wurtzite AlN (P63mc), Ga on Al's site next to S on N's site, charge +1 | r2SCAN | q$_{Bader}$(N) averaged over 3 atoms 2.4 Å from the defect center: -2.18 e | q$_{Bader}$(Al) averaged over 3 atoms 2.8 Å from the defect center: 2.39 e | Bader effective charge of an individual Al atom at a distance of 3.0 Å from the defect center: 2.42 e | Bader effective charge of an individual N atom at a distance of 3.0 Å from the defect center: -2.40 e | Bader effective charge of an individual Al atom at a distance of 3.2 Å from the defect center: 2.42 e | q$_{Bader}$(Al) averaged over 2 atoms 3.6 Å from the defect center: 2.41 e